First-principles data

## rutile-structured TiO₂ with 4 lanthanum substituted for titanium and 2 missing oxygen atoms per 8 formula units, lowest arrangement found, stress-free, space group Cc, the ideal rutile cell's axes a ≤ b
PBEsol on r2SCAN+rVV10 geometries results
remark: not checked against measurements; the rutile cell is probably only metastable; the rutile cell is partly reconstructed
average Born effective charge of La along the a axis: 4.37 e
mean Born effective charge Z*_bb of La: 4.37 e
avg. La Born effective charge (BEC, cc component): 4.32 e
average Born effective charge of Ti along the a axis: 4.39 e
mean Born effective charge Z*_bb of Ti: 4.39 e
avg. Ti Born effective charge (BEC, cc component): 5.09 e

## TiO₂ in the rutile structure with Ti partially replaced by La and Ta (1 and 1, respectively, in 16 formula units), lowest arrangement found, stress-free, space group P1, the ideal rutile cell's axes a ≤ b
PBEsol on r2SCAN+rVV10 geometries results
remark: not checked against measurements; the rutile cell is partly reconstructed; the rutile cell can't hold a distortion that may lower it
average Born effective charge of La along the a axis: 4.21 e
mean Born effective charge Z*_bb of La: 4.47 e
avg. La Born effective charge (BEC, cc component): 5.35 e
average Born effective charge of O along the a axis: -2.90 e
mean Born effective charge Z*_bb of O: -2.95 e
avg. O Born effective charge (BEC, cc component): -3.54 e